DFT results

crystal & symmetry & case & functional & result \\
\hline
Cs4BaSr3Bi4 & I-42m & -1.6% biaxial strain in the (001) plane & r²SCANh & calculated energy band gap 1.5 eV \\
La$_{3}$CuGe$_{3}$ & #44 & -3% biaxial strain in the (001) plane & HISS & D(E) averaged from about 0.2 eV below to about 0.2 eV above E$_{F}$ 0.622 states/eV per atom; E$_{strained}$ − E$_{unstrained}$ 21.22 meV/atom; half-trace of the in-plane stress tensor (compression negative) -4.899 GPa \\